Simulation summary

crystal & space group & method & result \\
\hline
Ca2AlVO6 & Cc & r²SCANh & computed lowest direct bandgap 2.61 eV; density 4.09 g/cc; E$_{compound}$ − E$_{competing}$ phases 63 meV per atom \\
Al$_2$BeGeN$_4$ & Pc, No. 7 & HSE06 & computed lowest direct bandgap 5.36 eV; density 4.07 g/cc; E$_{compound}$ − E$_{competing}$ phases 18 meV per atom \\
AlS$_3$Sr$_2$ & P$\bar{1}$, No. 2 & r2SCAN & computed lowest direct bandgap 1.96 eV \\
CrO$_4$V & Pmn2$_1$, No. 31 & r²SCAN+U & computed lowest direct bandgap 0.76 eV \\